{"compound": "monoclinic Cu2HgIn2S5", "space_group": "Cm", "method": "r2SCAN", "D(EF) [per eV per atom]": 0.005}